First-principles data

Compound & Symmetry & System & Theory & Remark & Result \\
\hline
Al2 Hf1 & No. 65 & - & r²SCAN & - & density of states within about 0.2 eV of the Fermi level 0.293 states/eV per atom \\
O1 Sc2 Ti6 & No. 164 & - & r²SCAN & - & density of states within about 0.2 eV of the Fermi level 0.878 states/eV per atom \\
N2 Ta1 Ti1 Zr2 & No. 38 & - & r²SCAN & - & volume 14.4 Å³/atom \\
Ga1 Ru1 Zr1 & No. 189 & - & r²SCAN & - & density 8.811 g/cm³; mean distance to the nearest neighbour 2.619 Å; lattice constant a 7.073 Å; lattice constant c 3.420 Å; mean distance from the Zr site to its 13 nearest neighbours 2.977 Å \\
S3 Se1 Ti2 & No. 164 & - & r2SCAN+D3(BJ) & without LO-TO splitting & top optical phonon 377 cm-1 \\
Pd7 V1 & No. 139 & +2% [110] uniaxial strain & MEAM (force field) & - & lowest optical phonon at the zone centre (negative if imaginary) 100.8 cm⁻¹ \\
Lu3 P6 Y1 Zr2 & No. 38 & - & r2SCAN+SOC & - & energy of formation -1.72 eV/atom \\
Mg1 O3 Sn1 & No. 11 & - & r²SCAN & - & volume 13.1 Å³/atom \\
AlPd2Ga & Cmcm & on the lattice of MgPd2Ga & HSE06 & - & density of states within about 0.2 eV of the Fermi level 0.264 states/eV per atom \\
HfAgGa2 & P4/mmm & - & r²SCAN & - & volume 17.1 Å³/atom \\
Rb2YH5 & I4mm & - & HISS & - & lowest optical phonon at the zone centre (negative if imaginary) -132.1 cm⁻¹ \\
AlB2N3 & Imm2 & at 4 GPa & r²SCAN & - & computed band gap 3.67 eV \\
Cr2 Fe1 S4 & No. 12 & -2.4% (001) biaxial strain & HSE06 & - & energy relative to the unstrained cell 11.69 meV/atom; mean in-plane stress, positive in tension -6.355 GPa \\
Cu1 Ir1 Ta1 & No. 44 & - & PBEsol & without LO-TO splitting & top optical phonon 226 cm-1 \\
Ca2 O6 Sn1 Ti1 & No. 225 & - & HISS & - & computed band gap 5.84 eV \\
orthorhombic LaYO$_{3}$ & - & +2.4% (001) biaxial strain & mBEEF & - & computed band gap 4.78 eV \\
C6 Si5 Ta1 & No. 156 & - & MS-B86bl & - & energy of formation -0.12 eV/atom \\
Ca3Ag & Pm-3m & - & PET-OMat-S (machine-learned potential) & - & energy of formation -0.06 eV/atom \\
Cd3 S2 Te2 Zn1 & No. 156 & - & r²SCAN & - & mean electron mass 0.13 m_e \\
Al2 Lu3 O2 Y3 & No. 69 & - & MACE-MPA-0 (machine-learned potential) & doubtful: the cell and its end members may not have kept one structure & energy of mixing from Y3AlO and Lu3AlO in the Pm-3m structure 2.799 meV/atom \\
I1 K1 O6 Sr2 & No. 148 & -0.75% (11-20) biaxial strain & r²SCAN & without LO-TO splitting & top optical phonon 718 cm-1 \\
Li1 N1 O4 Zn1 & No. 82 & - & AM05 & - & computed band gap 4.32 eV \\
NaCsTe & F-43m & - & WC & doubtful: it includes the strain energy of another functional's geometry & energy of formation -0.84 eV/atom \\
Ge1 K1 O5 Ta1 & No. 15 & - & MACE-MPA-0 (machine-learned potential) & - & shear modulus (Hill average) 45.25 GPa; Young's modulus (Hill average) 119.1 GPa; Poisson's ratio (Hill average) 0.317; longitudinal speed of sound in a polycrystal 5.582 km/s; transverse speed of sound in a polycrystal 2.893 km/s; elastic Debye temperature 397.1 K \\